Calculated properties

CoNiSi$_2$ (#26) (at a pressure of 3 GPa) was studied in LDA, where its density of states N(E) averaged over approximately E$_F$ ± 0.2 eV equals 0.343 states/eV per atom. Within LDA, HfZr2Al (Fm-3m) is found to have a density of states N(E) averaged over approximately E$_F$ ± 0.2 eV of 1.400 states/eV per atom and an average band velocity magnitude at E$_F$ of 2.535 10⁵ m/s. LaPd$_2$Si (#166) was studied in LDA, where its density of states N(E) averaged over approximately E$_F$ ± 0.2 eV equals 0.530 states/eV per atom and its average band velocity magnitude at E$_F$ equals 5.633 10⁵ m/s. Within RPBE, Ba$_6$AgIn (#187) (at a pressure of 1.5 GPa) is found to have a density of states N(E) averaged over approximately E$_F$ ± 0.2 eV of 1.254 states/eV per atom. An isolated sheet of WPtS$_2$Se$_2$ was studied in PBEsol, where its density of states N(E) averaged over approximately E$_F$ ± 0.2 eV equals 0.493 states/eV per atom. GaHg (P213) was studied in MS2, where its density of states N(E) averaged over approximately E$_F$ ± 0.2 eV equals 0.439 states/eV per atom. Within r2SCAN, D022 titanium trialuminide (at a pressure of 1.5 GPa) is found to have a density of states N(E) averaged over approximately E$_F$ ± 0.2 eV of 0.395 states/eV per atom and an average band velocity magnitude at E$_F$ of 5.072 10⁵ m/s. Within PBE+rVV10L, rock-salt hafnium mononitride is found to have a density of states N(E) averaged over approximately E$_F$ ± 0.2 eV of 0.308 states/eV per atom and an average band velocity magnitude at E$_F$ of 10.77 10⁵ m/s. Within PBEsol, CGeSi$_4$ (#44) (remark: doubtful) is found to have a density of states N(E) averaged over approximately E$_F$ ± 0.2 eV of 0.079 states/eV per atom. Pd$_6$AlBBi (#174) (under uniaxial strain of -3.6% in the [0001] direction) was studied in revTPSS, where its density of states N(E) averaged over approximately E$_F$ ± 0.2 eV equals 0.322 states/eV per atom. Li$_2$BiNbS$_6$ (#146) was studied in LAK, where its density of states N(E) averaged over approximately E$_F$ ± 0.2 eV equals 0.537 states/eV per atom. Within MS2, GaSe (gallium(II) selenide) (#194) (under biaxial strain of +3% in the (11-20) plane, other dimensions fixed) is found to have a density of states N(E) averaged over approximately E$_F$ ± 0.2 eV of 0.313 states/eV per atom.